First-principles data

| Compound | Symmetry | Method | Result |
|---|---|---|---|
| SrZn$_{2}$N$_{2}$ | P-3m1 | r²SCAN+rVV10 | shear modulus 86 GPa; elastic modulus 209 GPa |
| HfMnB$_{4}$ | Cmmm | DFT-PBE | maximum local magnetic moment 0.67 μB; spontaneous magnetization 0.00 T; magnitude of the spin polarisation P at the Fermi energy 0.0 %; energy change from FM to the most stable non-FM ordering -16 meV per magnetic atom |
| CaMg | Pm-3m | DFT (r2SCAN) | flat-surface absorptance averaged over the solar spectrum 30 %; plasmonic quality factor −ε$_{1}$/ε$_{2}$ at 250 nm 0.44; reflectivity at 250 nm 32 %; light transmittance τ$_{v}$ of a layer of thickness 10 nm under daylight illumination 42 % |
| Li8BaAu | P-3m1 | r²SCAN+rVV10 | total magnetic moment per atom 0.06 μB per atom |